Calculated properties

Crystal, Symmetry, System, Theory, Remark, Result
GeMn2Se4, "I-42m, No. 121", -, r²SCAN, doubtful: it relaxed to a cell whose proportions differ from the given one's by over 8%, net spin moment 0.00 μ_B/atom
GaBAsSb, I212121, -, HSE06, -, D_calc 5.710 g/cm3; mean NN distance 2.258 Å; cell length a 5.470 Å; unit-cell edge length b 5.520 Å; cell parameter along the c axis 10.68 Å; avg. distance from As to its 2 NNs 2.131 Å
Al2Au2SSe3, "C2, No. 5", -, PET-OMAD-S+D3(BJ) (machine-learned potential), -, mean atomic volume 21.1 Å^3/atom
Ag2Co3PtSc2, "Fmmm, No. 69", -, PET-OMat-S (machine-learned potential), -, mean atomic volume 15.2 Å^3/atom
Al2Ni3PdTi2, "P-4m2, No. 115", +3% shear deformation between [001] and [100], r²SCAN, without LO-TO splitting, highest phonon wavenumber at q = 0 (without LO–TO splitting) 357 cm^-1
GaPdRh2, "I4/mmm, No. 139", -, r²SCAN, -, (ρλ)_ab 7.900 10⁻¹⁶ Ω m²; ρ0 × λ (∥ c) 11.70 10⁻¹⁶ Ω m²
Ta2Mo2CN, P-3m1, -, PET-MAD-S 1.6 (machine-learned potential), -, Voigt–Reuss–Hill shear modulus 68.39 GPa; VRH-averaged elastic modulus E 187.4 GPa; c11 312.5 GPa; c12 152.9 GPa; c13 222.5 GPa; c33 410.8 GPa
GeRhV, "F-43m, No. 216", -, PBEsol, -, softest optical mode frequency at q = 0 (negative if unstable) 218.7 cm^-1; optical birefringence (extraordinary minus ordinary) 0.000
Ba2Cu2HfSe4S, Cm, -, SOGGA, -, formation energy from the elements -1.32 eV/atom
AgBaGe2Mg, "I-4m2, No. 119", -, PET-OMAD-S (machine-learned potential), -, bulk modulus K 54 GPa
HfTaN, P3m1, -, PBEsol, -, "c13 138.7 GPa; c33 461.1 GPa; c44 128.7 GPa; Drude ħω_p (rms average over x, y and z) 3.384 eV; free-carrier plasma energy in the ab plane 3.099 eV; c-axis Drude plasma frequency 3.892 eV"
As4BeGeSiZn, "I-4, No. 82", -, HSE03, -, softest optical mode frequency at q = 0 (negative if unstable) 98.05 cm^-1
BiCsF6K2, "R3, No. 146", under 6 GPa, r2SCAN+D3(BJ), -, mean electronic dielectric constant ε∞ 2.401; static refractive index n(0) averaged over directions 1.549; optical birefringence (extraordinary minus ordinary) -0.021
BaGa2GeZn, "I-4m2, No. 119", -, SevenNet-0 (machine-learned potential), -, softest optical mode frequency at q = 0 (negative if unstable) 42.86 cm^-1
Cs2MgSiTe4, "I-42m, No. 121", -, r²SCAN, -, hole effective mass mh* harmonically averaged over directions 0.622 mₑ
InLuO8V2, "I-4, No. 82", -, PET-OMAD-S (machine-learned potential), -, mean atomic volume 11.1 Å^3/atom